Computed values

MoOCl₄* → MoOCl₃* + Cl* on Mo(110) precovered with 8.0 Cl/nm², 1.12 nm² of surface per periodic cell by rev-vdW-DF2 (remark: this method missed its lab check on clean surfaces' barriers; the layer rearranges into a higher form than its reference, and a lower one may exist; an adsorbed state may be short-lived; only an estimate, as no saddle converged) -> activation barrier from the adsorbed reactant 0.25 eV
the reaction CH3NC(CH3)(O)NCH3* → Me-amd* + O* on Ru(10-11), Me-amd: N,N'-dimethylacetamidinate by optB88-vdW//rev-vdW-DF2 (remark: the same calculation in rev-vdW-DF2 missed its lab check) -> activation barrier from the adsorbed reactant 0.41 eV
reaction cyclo[C(CHC)CHCHCHCH]* → CHCHCHC(CH)CHC* on Rh(111) precovered with 4.0 CO per nm², 1.01 nm² of surface per periodic cell by r2SCAN+rVV10//rev-vdW-DF2 (remark: the same calculation in rev-vdW-DF2 missed its lab check on clean surfaces' barriers; the slab's lower magnetic state isn't used) -> activation barrier from the adsorbed reactant 1.17 eV, reverse activation barrier from the adsorbed product 0.54 eV, energy of the transition state less that on the clean surface, both relative to the gas -0.21 eV